LiNb3O8 (Cm) by DFT (r2SCAN) => max. longitudinal piezo coefficient e 1.88 C/m2, maximum longitudinal piezoelectric coefficient d_33* 24.0 pC/N, maximum shear piezoelectric coefficient d 29.0 pC/N, hydrostatic charge coefficient d_h (absolute value) 3.0 pC/N, maximum g_33 over all directions 83.5 mV m/N, maximum k_t² 9.0 %
K2Mn(SO4)2·2H2O (#2) by hybrid DFT (HSE06) => electronic dielectric constant 2.33, refractive index 1.53, optical anisotropy Δn 0.046, sub-bandgap reflectance 0.044, electronic polarizability 16.5 Å³ per formula unit
Ho3GaS6 (Cmc21) by DFT (r2SCAN) => E_form -2.02 eV/atom
MnFeTi2O6 (P1) by PBEsol+U => electronic dielectric constant 6.18, lattice contribution to the permittivity ε_latt 17.1, refractive index 2.49, optical anisotropy Δn 0.219, sub-bandgap reflectance 0.182, electronic polarizability 16.1 Å³ per formula unit
MoNNa3O3 (#31) by DFT (r2SCAN) => C11 76.4 GPa, C12 43.7 GPa, C13 36.6 GPa, C22 75.3 GPa, C23 33.5 GPa, C33 47.6 GPa
Au2BaS4Si (#23) by r2SCAN+rVV10 => Ba phonon band center 69 cm⁻¹, Au phonon band center 75 cm⁻¹, Si phonon band center 381 cm⁻¹, S phonon band center 260 cm⁻¹
Cu2C5NH4SCl (#7) by DFT (r2SCAN) (remark: signs depend on the cell's orientation) => piezoelectric constant e31 0.01 C/m2, piezoelectric constant e32 0.07 C/m2, piezoelectric constant e33 0.04 C/m2, piezoelectric constant e35 0.04 C/m2
Sb2OSeS (C2/m), holes by r2SCAN + SOC (remark: The undoped crystal's own electrons and holes change the coefficient by 10 μV/K or more up to 10¹⁸ per cm³ at 900 K, and the second set's often at heavier doping and lower temperature too. Those values hang on the gap, and on giving electrons and holes the same relaxation time. r2SCAN usually makes a gap too narrow. HSE06 gives these bands a gap of 1.57 eV) => 300 K Seebeck coefficient when doped to 1e+18 carriers per cubic centimeter 609 uV/K, 300 K Seebeck coefficient when doped to 1e+19 carriers per cubic centimeter 412 uV/K, 300 K Seebeck coefficient when doped to 1e+20 carriers per cubic centimeter 221 uV/K, 300 K Seebeck coefficient when doped to 1e+21 carriers per cubic centimeter 63 uV/K
F3OW (#19) by r2SCAN+U and HSE06 => C11 40.5 GPa, C12 27.3 GPa, C13 18.8 GPa, C22 92.4 GPa, C23 31.7 GPa, C33 75.2 GPa
C16H14FeN6S4 (#2) by r2SCAN+rVV10 (remark: without LO-TO splitting) => highest phonon wavenumber at q = 0 (without LO–TO splitting) 3331 cm⁻¹
Tl2CdGeTe4 (I-42m) by r2SCAN+rVV10 and r2SCAN (remark: signs depend on the cell's orientation) => piezo coefficient d14 27.7 pC/N, piezo coefficient d36 34.1 pC/N
Cu2ZnSiTe2Se2 (C2) by HSE06 + SOC => thermopower S (undoped, best-conducting direction, 600 K) -571 uV/K, thermopower S (undoped, best-conducting direction, 900 K) -364 uV/K, 600 K undoped thermopower along the axis of second-highest σ -501 uV/K, 900 K undoped thermopower along the axis of second-highest σ -372 uV/K, thermoelectric power of the undoped crystal along its least conducting principal axis at 600 K -598 uV/K, thermoelectric power of the undoped crystal along its least conducting principal axis at 900 K -312 uV/K